an adlayer of C6H6 on Si-terminated tetragonal MoSi2(112), 1.24 nm² cell by rev-vdW-DF2 (remark: the surface itself rearranges; at best metastable in rev-vdW-DF2; a forced packing, past saturation; lies above a mixture of thinner and denser layers in rev-vdW-DF2) → work function of the adsorbate-covered surface at 2.4 per nm² 4.13 eV, mean net charge per adsorbate from Bader analysis, coverage 2.4 per nm² -1.06 e
Al(110) surface carrying 6.7 adsorbed nitrogen atoms per nm², with no termination before adsorption, 0.90 nm² supercell by r²SCAN+rVV10 (remark: a rebuilt layer, which a real surface needn't reach; this method missed its lab check on level shifts) → WF 4.47 eV, work-function difference, modified minus unmodified surface 0.29 eV
Ru (P63/mmc), freestanding 0.7 nm (10-10) film, ordered hydrogen adlayer of 8.7 atoms per nm² on top of a slab of 6 atomic layers, each face cut at a plane of ruthenium 0.78 Å above the next plane by PBEsol on rescaled r²SCAN geometries (remark: this method missed its lab check on elements' work functions) → average work function of the top and bottom surfaces 5.21 eV
an adlayer of atomic C on Rh(111), 1.01 nm² cell by rev-vdW-DF2 → work function of the adsorbate-covered surface at 1.0 per nm² 5.53 eV, mean net charge per adsorbate from Bader analysis, coverage 1.0 per nm² -0.40 e, work function of the adsorbate-covered surface at 4.0 per nm² 5.79 eV, mean net charge per adsorbate from Bader analysis, coverage 4.0 per nm² -0.37 e, work function of the adsorbate-covered surface at 6.0 per nm² 5.95 eV, mean net charge per adsorbate from Bader analysis, coverage 6.0 per nm² -0.34 e
an adlayer of atomic C on Al/Ir-terminated IrAl(110), 1.02 nm² cell by rev-vdW-DF2 → work function of the adsorbate-covered surface at 1.0 per nm² 5.17 eV, mean net charge per adsorbate from Bader analysis, coverage 1.0 per nm² -1.19 e, work function of the adsorbate-covered surface at 3.9 per nm² 5.08 eV, mean net charge per adsorbate from Bader analysis, coverage 3.9 per nm² -1.10 e, work function of the adsorbate-covered surface at 4.9 per nm² 5.23 eV, mean net charge per adsorbate from Bader analysis, coverage 4.9 per nm² -1.09 e
Mo (Im-3m), freestanding 0.67 nm (110) film, 3-atomic-layer-thick film by r²SCAN (remark: this method missed its lab check on elements' work functions) → Φ 4.74 eV
one Pt atom on free-standing graphene with a divacancy whose 4 rim atoms are each terminated by one H, adsorption site, 74-atom periodic sheet by r²SCAN+rVV10 → E_vac − EF on the atom's side 4.23 eV
an adlayer of CoCp on Si-terminated CoSi2(111), 1.12 nm² cell by rev-vdW-DF2 → work function of the adsorbate-covered surface at 0.9 per nm² 4.13 eV, mean net charge per adsorbate from Bader analysis, coverage 0.9 per nm² 0.17 e, work function of the adsorbate-covered surface at 1.8 per nm² 3.65 eV, mean net charge per adsorbate from Bader analysis, coverage 1.8 per nm² 0.09 e, work function of the adsorbate-covered surface at 2.7 per nm² 3.42 eV, mean net charge per adsorbate from Bader analysis, coverage 2.7 per nm² 0.03 e
CuAl2 (I4/mcm), freestanding 1.84 nm (110) film, atomic layers: 17, termination: Al on both faces, as-cut spacing to next Al layer: 1.35 Å by RPBE on rescaled r²SCAN geometries (remark: this method missed its lab check on elements' work functions) → Φ 4.32 eV
NH3 adlayer on the Si-terminated Mo5Si3(110) surface, supercell area of 1.01 nm² by rev-vdW-DF2 → work function of the adsorbate-covered surface at 4.0 per nm² 2.61 eV, mean net charge per adsorbate from Bader analysis, coverage 4.0 per nm² -0.02 e, work function of the adsorbate-covered surface at 5.0 per nm² 2.26 eV, mean net charge per adsorbate from Bader analysis, coverage 5.0 per nm² -0.06 e
W (Im-3m), free-standing [110] nanowire (d = 0.8 nm), 14 atoms per period by r²SCAN (remark: this method missed its lab check on elements' work functions; magnetic here, unlike the bulk, perhaps spuriously) → Φ 3.96 eV
adlayer of MoCp on Si-terminated Mo3Si(110), supercell area of 2.03 nm² by rev-vdW-DF2 (remark: lies above a mixture of thinner and denser layers in rev-vdW-DF2) → work function of the adsorbate-covered surface at 2.5 per nm² 3.86 eV, mean net charge per adsorbate from Bader analysis, coverage 2.5 per nm² 0.18 e
NH2* adlayer on TiSi(210) (Si termination, b < c < a), supercell area of 0.97 nm² by rev-vdW-DF2 → work function of the adsorbate-covered surface at 1.0 per nm² 4.05 eV, mean net charge per adsorbate from Bader analysis, coverage 1.0 per nm² -0.71 e, work function of the adsorbate-covered surface at 4.1 per nm² 2.93 eV, mean net charge per adsorbate from Bader analysis, coverage 4.1 per nm² -0.75 e, work function of the adsorbate-covered surface at 6.2 per nm² 2.75 eV, mean net charge per adsorbate from Bader analysis, coverage 6.2 per nm² -0.71 e
coherent epitaxial Mo layer on clean TaC(100), 2 ML by r²SCAN+rVV10 → electron work function 3.99 eV, shortest bond from the contact layer to a substrate C atom 2.10 Å, Bader partial charge per atom in the first layer 0.21 e, top-layer spin magnetic moment per atom (Hirshfeld, absolute value) 0.47 μB, first moment of the top layer's d-projected DOS relative to EF -0.01 eV
pseudomorphic Ti on Ir(110), 2 monolayers by r²SCAN+rVV10 → electron work function 3.26 eV, shortest bond from the contact layer to a substrate Ir atom 2.66 Å, Bader partial charge per atom in the first layer 0.83 e, top-layer spin magnetic moment per atom (Hirshfeld, absolute value) 0.24 μB, first moment of the top layer's d-projected DOS relative to EF 1.12 eV
Cu(110) surface carrying 8.4 adsorbed nitrogen atoms per nm², with no termination before adsorption, 0.72 nm² supercell by rev-vdW-DF2//r²SCAN+rVV10 (remark: a rebuilt layer, which a real surface needn't reach; r2SCAN+rVV10 missed its lab check on level shifts) → WF 5.13 eV, work-function difference, modified minus unmodified surface 0.41 eV
epitaxial Re strained to the in-plane lattice of Ta(110), 2 ML by r²SCAN+rVV10 → electron work function 4.83 eV, shortest bond from the contact layer to a substrate Ta atom 2.73 Å, Bader partial charge per atom in the first layer -0.31 e, top-layer spin magnetic moment per atom (Hirshfeld, absolute value) 0.00 μB, first moment of the top layer's d-projected DOS relative to EF -0.62 eV
pseudomorphic Os on clean Ti-terminated TiN(111), 1 ML thick by r²SCAN+rVV10 (remark: the slab's magnetism may be an artefact) → electron work function 4.50 eV, shortest bond from the contact layer to a substrate Ti atom 2.53 Å, Bader partial charge per atom in the first layer -0.79 e, top-layer spin magnetic moment per atom (Hirshfeld, absolute value) 0.00 μB, first moment of the top layer's d-projected DOS relative to EF -0.97 eV
Au (Fm-3m), free-standing [110] nanowire (d = 0.73 nm), 7 atoms per period by r²SCAN (remark: this method missed its lab check on elements' work functions) → Φ 5.03 eV
pseudomorphic Ru on fcc Co(110), 3 monolayers by r²SCAN+rVV10 → electron work function 4.71 eV, shortest bond from the contact layer to a substrate Co atom 2.56 Å, Bader partial charge per atom in the first layer -0.11 e, top-layer spin magnetic moment per atom (Hirshfeld, absolute value) 0.12 μB, first moment of the top layer's d-projected DOS relative to EF -1.68 eV
Ag adatom on free-standing O-doped 1H-TaS2 monolayer (one upper-face S replaced by O), deposited from above, final relaxed position, 48 atoms in the periodic sheet by rev-vdW-DF2 → E_vac − EF on the atom's side 5.50 eV
Pt adatoms on a Pt(111) slab, supercell area of 1.29 nm² by rev-vdW-DF2 (remark: at best metastable in rev-vdW-DF2; lies above a mixture of thinner and denser layers in rev-vdW-DF2) → work function of the adsorbate-covered surface at 15.5 per nm² 5.74 eV, mean net charge per adsorbate from Bader analysis, coverage 15.5 per nm² -0.04 e
an adlayer of CH3O on Ni-terminated δ-Ni2Si(100) (axes b < a < c), 1.05 nm² cell by rev-vdW-DF2 → work function of the adsorbate-covered surface at 5.7 per nm² 3.76 eV, mean net charge per adsorbate from Bader analysis, coverage 5.7 per nm² -0.72 e, work function of the adsorbate-covered surface at 7.6 per nm² 3.46 eV, mean net charge per adsorbate from Bader analysis, coverage 7.6 per nm² -0.72 e, work function of the adsorbate-covered surface at 10.5 per nm² 3.68 eV, mean net charge per adsorbate from Bader analysis, coverage 10.5 per nm² -0.70 e
epitaxial Pd strained to the in-plane lattice of Au(111), 3 ML by r²SCAN+rVV10 → electron work function 5.08 eV, shortest bond from the contact layer to a substrate Au atom 2.80 Å, Bader partial charge per atom in the first layer 0.02 e, top-layer spin magnetic moment per atom (Hirshfeld, absolute value) 0.42 μB, first moment of the top layer's d-projected DOS relative to EF -1.72 eV